Simulation summary

According to GGA-PBEsol, LaRh4Hg (No. 216) has an enthalpy of formation of -0.26 eV atom⁻¹.

At the r²SCAN level, a neutral La vacancy (3-fold site) in La5Ir2Sn (Fmmm) (32-atom cell) shows a D(E) averaged from about 0.4 eV below to about 0.4 eV above EF of 0.884 states/eV per atom.

According to GGA-PBEsol, a Ti3C2N(010) slab (No. 71) (film 10.6 angstroms in thickness) has an E_surf of 1.69 J m⁻².

According to HISS, MAX-phase Mo2GaC has a calculated energy gap of 0.00 eV. In the lab, Mo2GaC (P63/mmc) shows a band gap of 0 eV (MAX phase, a metal, no gap).

At the LDA level, BaSrIrGa (No. 160) (remark: doubtful: it includes the strain energy of another functional's geometry) shows an enthalpy of formation of -0.41 eV atom⁻¹.

According to WC, Fe3GaSi2 (P6/mmm) has a D(E) averaged from about 0.4 eV below to about 0.4 eV above EF of 0.614 states/eV per atom, a spin polarization around the Fermi energy of -52.05 % and a largest local magnetic moment (spin contribution) of 1.419 μB.

At the r²SCAN level, a Mn3Ru2CoAs3(010) slab (No. 38) (film 16.5 angstroms in thickness) shows a D(E) averaged from about 0.2 eV below to about 0.2 eV above EF of 0.408 states/eV per atom, a spin polarization around the Fermi energy of -1.15 % and a largest local magnetic moment (spin contribution) of 4.097 μB.

According to rVV10, a neutral In interstitial in In4Se3S (Imm2) (32-atom cell) has a calculated ε(lowest unoccupied) − ε(highest occupied) of 0.000 eV.

According to HSE, a film with its surfaces parallel to the (100) planes of CaZn2Al2 (about 8 Å thick, with germanium in place of the outermost aluminum) has a calculated energy gap of 0.00 eV.

At the r2SCAN+rVV10 level, a neutral Pd-site vacancy (site 3 of 4) in Mg2MoPd9 (No. 123) (48 atoms per supercell, pure elements as reference) shows an E_f of 1.64 eV.

According to MACE-MPA-0 (machine-learned potential), the (010) surface of LaYNiCu (Amm2) (3.8 Å film) has an E_surf of 0.86 J m⁻².

At the rVV10 level, a Lu substitutional on W in 2H-WSe2 (1-in-8 replacement) (remark: doubtful) shows a substitution energy of -0.20 eV.

At the HISS level, a LaRuFeP2(100) slab (No. 119) (film 3.9 angstroms in thickness) shows a largest local magnetic moment (spin contribution) of 2.491 μB.

At the LDA level, a neutral Zr vacancy (site 2 of 4) in Zr2B (R3m) (24-atom cell, Zr-rich) (remark: doubtful: it includes the strain energy of another functional's geometry) shows an E_f of 4.45 eV.

According to r2SCAN+D3(BJ), a neutral Ga-site vacancy (site 5 of 6) in Ga8N7P (No. 8) (supercell of 32 atoms) (remark: doubtful: the moment doesn't fit the electron count, so bands are partly filled on this k-mesh) has a total magnetization of the cell of 1.667 μB and a largest local magnetic moment (spin contribution) of 0.521 μB.

At the r²SCAN level, a Ni5Ge(100) slab (No. 12) (film 3.7 angstroms in thickness) shows a magnetic moment of 0.49 Bohr magnetons per atom.

At the r²SCAN level, MgTi4O8 (No. 119) shows a cell length a of 5.954 Å and a lattice parameter c of 8.420 Å.

According to r²SCAN, a neutral Ga-on-Pd antisite defect in PdGa5 (No. 140) (in the palladium-rich limit, using a cell of 24 atoms) (remark: doubtful) has an E_f of 2.83 eV.

According to MACE-MPA-0 (machine-learned potential), a Sr2LuNbO6(010) slab (No. 14) (film 8.7 angstroms in thickness) has an E_surf of 1.09 J m⁻².

According to HSE, a film with its surfaces parallel to the (110) planes of Fe5O8 (roughly 10 angstroms thick) has an ionisation energy of 5.58 eV.

According to HISS, Fe2Pt3Ni (No. 123) has a calculated energy gap of 0.00 eV.

According to PET-MAD-S 1.6 (machine-learned potential), TaCu2Zn3 (No. 123) has an enthalpy of formation of -0.09 eV atom⁻¹.

At the r²SCAN level, Cl substituting for Te in Cu2HgSnTe4 (I-42m) (1 in 16) shows a substitution energy of -0.27 eV.

According to GGA-PBEsol, the (010) surface of CaO2 (C2/c) (3.5 Å film) has an E_surf of 0.97 J m⁻².

According to MACE-MPA-0 (machine-learned potential), an In6AsSb5(010) slab (No. 38) (film 8.9 angstroms in thickness) has an E_surf of 0.27 J m⁻².

According to r²SCAN, a neutral Ag-site vacancy (site 2 of 3) in Ag6Cu (No. 139) (in the copper-rich limit, using a cell of 35 atoms) has an E_f of 0.87 eV.

At the r²SCAN level, Ni2Co5CuAl8 (No. 38) shows an enthalpy of formation of -0.56 eV atom⁻¹.

At the HSE level, a (11-20) film of Ga4BP4Sb (about 8 Å thick (on the ordered crystal's own axes)) shows a calculated lowest direct bandgap of 1.123 eV.

According to r²SCAN, an IrRhPd(10-11) slab (No. 164) (film 9.2 angstroms in thickness) has an E_surf of 2.20 J m⁻².

According to PET-OMat-S (machine-learned potential), a neutral Ta-on-Hf antisite (next to 2 Se and 4 Te) in Hf2TaSe3Te3 (Cm) (27-atom cell, from the pure elements) (remark: doubtful: it includes the strain energy of another functional's geometry) has an E_f of 1.61 eV.

At the HSE level, a Zr substitutional on Ti (12-fold site) in Ti6Ga2P (No. 189) (1-in-18 replacement) shows a D(E) averaged from about 0.4 eV below to about 0.4 eV above EF of 0.612 states/eV per atom.

At the HSE level, a BaN6(010) slab (No. 11) (film 4.3 angstroms in thickness) shows an ionisation energy of 6.47 eV.